First-principles data

formula	space group	case	theory	remark	result
Na₂ZnSiO₄	Pc	(001)-plane biaxial strain: +1.2%	DFT-r2SCAN	doubtful	directionally averaged hole effective mass (harmonic mean) 4.492 m₀
rock-salt BaO	Fm-3m	-	DFT-PBEsol	-	V/N 20.7 Å3/atom
Ir₂Pd	I4/mmm	under uniaxial strain of -4.5% in the [001] direction	DFT (LDA)	-	V/N 13.8 Å3/atom
SnGe₂Si₃N₈	C2/m	-	DFT-PBEsol	-	lowest optical phonon frequency at Γ (imaginary shown as negative) 118.3 cm^-1
Hf₂N	P4₂/mnm	(001)-plane biaxial strain: +2.25%	DFT-PBEsol	doubtful	elastic strain energy 19.76 meV/atom
orthorhombic CrVO₄	Cmcm	under uniaxial strain of -1.5% in the [001] direction	SCAN	doubtful	directionally averaged hole effective mass (harmonic mean) 2.055 m₀
NbSb₂	C2/m	(010)-plane biaxial strain: -1.6%	DFT-r2SCAN	-	DOS near E_F (about ±0.2 eV) 0.140 states/eV per atom; elastic strain energy 8.651 meV/atom; average in-plane stress (tensile positive) -3.720 GPa
RhNi₃CuAl₅	P4mm	-	SevenNet-0 (machine-learned potential)	-	E_form -0.67 eV per atom